Calculated properties

At the GFN1-xTB (tight binding) level, ordered AgCl0.6Br0.4 (Immm) shows a mh* (harmonic average over directions) of 1.004 m_0, a G_Hill of 8.35 GPa, a Hill Young's modulus EH of 23.89 GPa, a largest normal-mode wavenumber at the simulation cell's Brillouin-zone center of 194.6 cm-1, a Poisson's ratio νH in the Hill approximation of 0.431 and a longitudinal acoustic velocity (polycrystalline average) of 3.448 km/s.